An In atom (bonded to 6 O; 3.66 Å from the defect) (the lower in shift of 2 such) at an O vacancy holding two H (charge 0; as two H on metals; the missing O was bonded to 4 In; nearest metals In at 2.1 Å, In at 2.2 Å, In at 2.3 Å, In at 2.3 Å and In at 3.4 Å) in amorphous indium gallium zinc oxide with an atomic ratio of In:Ga:Zn = 10:1:1 was studied in r²SCAN (remark: not checked against measurements; a learned potential made the glass; with the core hole its sign may differ), where its initial-state In 1s binding energy relative to the average for indium in the defect-free film equals -0.38 eV and its ΔE_B(In 1s, initial state) with respect to the same site in the defect-free cell equals -0.03 eV.